Computed values

| Formula | Symmetry | Functional | Calculated least direct gap [eV] | Calculated band gap with spin-orbit coupling [eV] | lab value |
|---|---|---|---|---|---|
| InS | R3m, rhombohedral | HSE06 | 1.66 | 1.66 | InS (β, orthorhombic): smallest direct gap 2.58 eV; InS (β, orthorhombic, Pnnm): band gap 2.07 eV (indirect) |